{"formula": "ordered InAs0.25P0.75", "sg": "Amm2", "xc": "HSE06 with spin-orbit coupling where it matters, averaged at 300 K, over all directions", "⟨mh*⟩ (HSE06) [m_e]": 0.47}
{"formula": "AgAl3As2Se2", "sg": "P-4m2", "xc": "HSE06 with spin-orbit coupling where it matters, averaged at 300 K, over all directions", "⟨mh*⟩ (HSE06) [m_e]": 0.92}
{"formula": "Ga5P3Se3", "sg": "Pmm2", "case": "carriers: holes", "xc": "HSE06 with spin-orbit coupling where it matters, averaged at 300 K, over all directions", "⟨mh*⟩ (HSE06) [m_e]": 0.69}
{"formula": "RbPO3", "sg": "P21/c", "xc": "HSE06 with spin-orbit coupling where it matters, averaged at 300 K, over all directions", "⟨mh*⟩ (HSE06) [m_e]": 12.34}